Calculated properties

Crystal  Space group  Functional  Result
ordered In0.25Al0.75N  Cm  r2SCAN meta-GGA  nearest neighbours (Al–N) 1.85 Å; nearest neighbours (In–N) 2.08 Å
L12 Fe3Ga  -  r2SCAN meta-GGA  nearest neighbours (Fe–Fe) 2.57 Å; nearest neighbours (Fe–Ga) 2.57 Å
BaSi(PO4)2  C2/m  r2SCAN meta-GGA  nearest neighbours (P–O) 1.52 Å; nearest neighbours (Si–O) 1.73 Å; nearest neighbours (Ba–O) 2.77 Å
Zr3C2O  C2/m  r2SCAN meta-GGA  nearest neighbours (Zr–C) 2.28 Å; nearest neighbours (Zr–O) 2.38 Å
Sr7Ru6O21  R3  r2SCAN meta-GGA  nearest neighbours (Ru–O) 1.83 Å; nearest neighbours (Sr–O) 2.53 Å
boron nitride  F-43m  r2SCAN meta-GGA  nearest neighbours (B–N) 1.56 Å
CdGa4P4S  R3m  r2SCAN meta-GGA  nearest neighbours (Ga–S) 2.30 Å; nearest neighbours (Ga–P) 2.36 Å; nearest neighbours (Cd–P) 2.50 Å
PdPoCl2  P21/m  r²SCAN+rVV10  nearest neighbours (Pd–Cl) 2.49 Å; nearest neighbours (Pd–Po) 2.66 Å; nearest neighbours (Po–Cl) 2.85 Å
Ba4YMn3O12  R-3m  r2SCAN meta-GGA  nearest neighbours (Mn–O) 1.81 Å; nearest neighbours (Y–O) 2.20 Å; nearest neighbours (Ba–O) 2.81 Å
ScRuGe  P-62m  r2SCAN meta-GGA  nearest neighbours (Ru–Ge) 2.46 Å; nearest neighbours (Sc–Ge) 2.74 Å
Cu2SiSeS2  Imm2  r2SCAN meta-GGA  nearest neighbours (Si–S) 2.11 Å; nearest neighbours (Cu–S) 2.27 Å; nearest neighbours (Si–Se) 2.38 Å
Cu2Ru3O8  C2/m  r2SCAN meta-GGA  nearest neighbours (Ru–O) 1.93 Å; nearest neighbours (Cu–O) 1.96 Å